Within r2SCAN+rVV10 on rev-vdW-DF2 geometries, an ordered monolayer of the thiol C4H10S (R-SH → RS* + ½ H2, R = butyl) on pristine (110) facet of Cu (coverage 5.58 molecules nm⁻², 1 per surface cell) (remark: not checked against measurements) is found to have a work function of the uncoated surface of 4.55 eV. A lutetium-on-hafnium substitution in monoclinic hafnium(IV) oxide (charge +1, spin 1, about C1 symmetry, nucleus: Hf with 7 O at 2.05 to 2.19 Å, 3.84 Å from the atom with the most spin) was studied in HSE (remark: a lower, rearranged state exists), where its net spin on the atom (in its Voronoi cell) equals -0.018 electrons, its net s spin on the atom (in its PAW sphere) equals -0.001 electrons, its net p spin on the atom (in its PAW sphere) equals -0.001 electrons and its net d spin on the atom (in its PAW sphere) equals -0.019 electrons. Pd migration by the vacancy mechanism in ZrC (Fm-3m) (on C's site, paired with a vacancy of C) was studied in r²SCAN (remark: not checked against measurements), where its solute-vacancy binding energy (positive if they attract) equals 0.14 eV. A vacancy of O in rutile SnO2 (P42/mnm) (net spin 0 μB at charge +2 and 1 μB at charge +1) was studied in r²SCAN (remark: from an extrapolated curve; such values missed their lab check), where its relaxation energy (charge +1, from the geometry of charge +2) equals 0.68 eV and its Huang Rhys factor (charge +1, from the geometry of charge +2) equals 23. Within HISS, a vacant silicon site adjacent to hydrogen in an interstitial position in quartz (silicon(IV) oxide) (#154) (spin magnetic moments of 0 and 1 μB in charge states -1 and -2, respectively) (remark: a lower electronic state was found; one charge is never the lowest (negative U); such values missed their lab check) is found to have a relaxation energy (charge -1, from the geometry of charge -2) of 3.78 eV. A surface Ru atom (bonded to 6 Al and 4 Ru, and to 2 C of the adsorbate; 0.2 Å above the adsorbate-free surface's top heavy atom; one of 3 alike) beside intact adsorbed (benzene)(1,3-cyclohexadiene)ruthenium on bare, unpassivated (110) RuAl (at a coverage of 1.00/nm²) was studied in r2SCAN on r2SCAN+rVV10 geometries (remark: partly dissociated, with a bond stretched by over 18%; at best metastable, as a reacted form is lower), where its Bader charge of Ru (ground state) equals -1.33 e, its Bader charge of Ru (with the core hole, counting its charge) equals -1.27 e and its range of the initial-state Ru 3d5/2 shifts over the like atoms (highest less lowest) equals 0.11 eV. Within r²SCAN, sulfur at a substitutional site in alpha-germanium (at the measured lattice, charge +1, Td symmetry, atom: the defect's S, with 4 Ge as neighbours) (remark: the cell may be too small) is found to have a single-atom (Einstein) wavenumber (stiffest axis, with all other atoms held) of 191 cm-1, a single-atom (Einstein) wavenumber (middle axis, with all other atoms held) of 190 cm-1, a single-atom (Einstein) wavenumber (softest axis, with all other atoms held) of 189 cm-1 and a single-atom (Einstein) wavenumber (stiffest axis, with all other atoms held, 64-site cell, one k-point) of 190 cm-1. Gallium at a substitutional site adjacent to tellurium at a substitutional site in diamond cubic elemental silicon (spin magnetic moments of 0 and 1 μB in charge states +1 and 0, respectively) was studied in HSE (remark: depends on the cell's size; such values missed their lab check), where its relaxation energy (charge +1, from the geometry of charge 0) equals 0.02 eV, its Huang Rhys factor (charge +1, from the geometry of charge 0) equals 1.1, its effective phonon energy (charge +1, along the +1/0 configuration coordinate) equals 20 meV, its relaxation energy (charge 0, from the geometry of charge +1) equals 0.02 eV, its Huang Rhys factor (charge 0, from the geometry of charge +1) equals 1.0 and its effective phonon energy (charge 0, along the +1/0 configuration coordinate) equals 18 meV.